Simulation summary

At the r²SCAN+rVV10 level, initially unpassivated 4H-SiC(112̄0) with 29.8 nm⁻² adsorbed H (1.07 nm² cell) (remark: a rebuilt layer, which a real surface needn't reach; from a provisional projection) shows a ⟨ICOHP⟩ of intact Si–C back bonds, before modification, surface Si sites taking up 1 added H of -8.06 eV and an avg. ICOHP (Si–C back bonds, intact), after modification, surface Si bound to 1 added H of -7.12 eV.
At the HSE06 ΔSCF on r²SCAN geometries level, Ag at the Ga position in β-gallia (No. 12) (charge -2, on the Ga site with 6 O at 1.94 to 2.07 Å, atom: O with 2 Ga at 1.78 Å and 1 Ag at 2.21 Å, 2.2 Å from the defect) (remark: such values missed their lab check) shows an oxygen 1s core-electron binding energy minus its value at the same site in the defect-free lattice of -1.64 eV and an O 1s core-level shift with respect to the site-averaged pristine bulk value of -1.51 eV.